At the r2SCAN level, Rh$_2$IrAu [P4/mmm] shows a states at Fermi level with spin-orbit coupling of 0.85 per eV per atom.